| crystal | theory | remark | result |
|---|---|---|---|
| cyclo[CH(O)CH2CHCHCHCH] surface species on molybdenum (110) | r²SCAN+rVV10//rev-vdW-DF2 | the same calculation in rev-vdW-DF2 missed its lab check | reaction energy to form it from the gases H2O, CH4 and H2 3.99 eV |
| CH3NH2* on Al/Rh-terminated RhAl(110) | r²SCAN+rVV10//rev-vdW-DF2 | the same calculation in rev-vdW-DF2 missed its lab check on binding energies | adsorption free energy in the harmonic approximation at 200 °C and 10 Pa 0.09 eV; adsorption free energy in the harmonic approximation at 300 °C and 10 Pa 0.33 eV; adsorption free energy in the harmonic approximation at 400 °C and 10 Pa 0.57 eV |